DFT results

crystal	case	method	remark	result
2-atom Mg cluster on CH3-terminated Si(111), with one CH3 per top-layer Si atom	lowest form found, unreacted with the surface	HSE06+D3(BJ)//r2SCAN+rVV10	the same calculation in r2SCAN+rVV10 missed its lab check	energy gain per atom on clustering of isolated adatoms (positive if clustering is favourable) 0.09 eV; ΔE for detaching one adatom to infinite separation on the surface 0.18 eV; binding energy per atom relative to free atoms (positive = bound) 0.31 eV
cluster of 3 titanium atoms on an octahedrally coordinated (1T) PtSe2 monolayer	lowest form found, including any reaction with the surface	rev-vdW-DF2	the same calculation in r2SCAN+rVV10 missed its lab check; an atom lies within the surface; it reacts with the surface, and a lower structure may well be missing	energy gain per atom on clustering of isolated adatoms (positive if clustering is favourable) 0.63 eV; E_f/atom, referenced to the bulk metal -1.26 eV; binding energy per atom relative to free atoms (positive = bound) 6.64 eV
Sn_5 cluster on H-terminated 4H-SiC(0001) (one H per top-layer Si atom)	lowest form found, unreacted with the surface	DFT (PBEsol)	the same calculation in r2SCAN+rVV10 missed its lab check	energy gain per atom on clustering of isolated adatoms (positive if clustering is favourable) 2.25 eV; ΔE for detaching one adatom to infinite separation on the surface 3.04 eV; energy required to break up into separate 3- and 2-atom clusters on the surface 4.43 eV
clean TaC(100) surface with an adsorbed Pd_5 cluster	lowest form found, unreacted with the surface	DFT (PBEsol)	the same calculation in r2SCAN+rVV10 missed its lab check	energy gain per atom on clustering of isolated adatoms (positive if clustering is favourable) 0.52 eV; ΔE for detaching one adatom to infinite separation on the surface 0.53 eV; E_f/atom, referenced to the bulk metal 0.21 eV; binding energy per atom relative to free atoms (positive = bound) 4.23 eV; energy required to break up into separate 3- and 2-atom clusters on the surface 0.77 eV
Mg_4 cluster on TiN(111) with NH at 100% of the next-layer N sites	lowest form found, unreacted with the surface	RPBE	the same calculation in r2SCAN+rVV10 missed its lab check; an idealized termination	energy gain per atom on clustering of isolated adatoms (positive if clustering is favourable) 0.00 eV; ΔE for detaching one adatom to infinite separation on the surface -0.27 eV; E_f/atom, referenced to the bulk metal 0.45 eV; binding energy per atom relative to free atoms (positive = bound) 0.89 eV; energy required to break up into separate 2- and 2-atom clusters on the surface -0.29 eV
6-atom Pt nanocluster on W(110) with O occupying threefold hollows in a (2×1) superstructure at 50% of a monolayer	lowest form found, unreacted with the surface	DFT (PBEsol)	the same calculation in r2SCAN+rVV10 missed its lab check; a larger cell may hold a lower, longer shape; rests on an intact structure that is metastable against reacting with the surface	energy gain per atom on clustering of isolated adatoms (positive if clustering is favourable) -0.38 eV; ΔE for detaching one adatom to infinite separation on the surface -0.09 eV; E_f/atom, referenced to the bulk metal 0.77 eV; energy required to break up into separate 4- and 2-atom clusters on the surface -1.38 eV; energy required to break up into separate 3- and 3-atom clusters on the surface -3.48 eV
clean TiC(100) surface with an adsorbed Zn_5 cluster	lowest form found, unreacted with the surface	DFT (PBEsol)	the same calculation in r2SCAN+rVV10 missed its lab check	energy gain per atom on clustering of isolated adatoms (positive if clustering is favourable) 0.85 eV; ΔE for detaching one adatom to infinite separation on the surface 0.95 eV; E_f/atom, referenced to the bulk metal 0.35 eV; binding energy per atom relative to free atoms (positive = bound) 1.24 eV; energy required to break up into separate 3- and 2-atom clusters on the surface 1.21 eV
cluster of 3 bismuth atoms on an octahedrally coordinated (1T) SnS2 monolayer	lowest form found, unreacted with the surface	r2SCAN+rVV10	this method missed its lab check; the intact adatom is only metastable	energy gain per atom on clustering of isolated adatoms (positive if clustering is favourable) 1.24 eV; ΔE for detaching one adatom to infinite separation on the surface 2.31 eV